With r2SCAN, we obtain for NaMnBi (P4/nmm) (+1.5% biaxial strain in the (110) plane) a hole mass (harmonic mean over directions) of 0.242 m_e, a largest spin moment on one atom of 4.204 μB, an energy relative to the unstrained cell of 2.302 meV/atom and a mean in-plane stress, positive in tension of 0.724 GPa. In the lab, unstrained NaMnBi (PbFCl type, P4/nmm) shows an ordered moment of 4.58 μB (for Mn, extrapolated to 0 K).
Calculations on ordered Si0.5Ge0.5 (Imm2) (+1% biaxial strain in the (010) plane) with GFN1-xTB (tight binding) (remark: doubtful: the gap is so narrow that the bands may be inverted) yield a hole mass (harmonic mean over directions) of 0.183 m_e.
With PBEsol, we obtain for TiSiO4 (Cmmm) a hole mass (harmonic mean over directions) of 1.788 m_e.
Calculations on Al2GaInN4 (P-6m2) with PBEsol yield a hole mass (harmonic mean over directions) of 0.592 m_e.
With LDA, we obtain for berlinite AlPO4 (P3121) (remark: doubtful) a hole mass (harmonic mean over directions) of 3.863 m_e.
With PBEsol, we obtain for Ge2SiN4 (Cc) (-2% uniaxial strain along [010]) (remark: doubtful) a hole mass (harmonic mean over directions) of 1.337 m_e.
With PBE, we obtain for SnZnO3 (C2/m) (+2.25% shear strain between [100] and [010]) (remark: doubtful) a hole mass (harmonic mean over directions) of 3.008 m_e.
Calculations on Mg3N2O8 (P21/c) (+2% uniaxial strain along [001]) with PBE (remark: doubtful) yield a hole mass (harmonic mean over directions) of 7.672 m_e.